Calculated properties

At the DD-r²SCAN level, oxygen-site arsenic in baddeleyite-type HfO₂ (at the O site with 3 Hf neighbors (average distance 2.08 Å), spin moment 0 μB in the +7 charge state and 1 μB in the +6 charge state) (remark: it has rearranged away from the named sites; one charge is never the lowest (negative U); an unsure charge correction) shows a mass-weighted displacement ΔQ between the charge states (+7/+6) of 6.52 amu^½ Å and a largest displacement of an atom between the charge states (+7/+6) of 0.61 Å.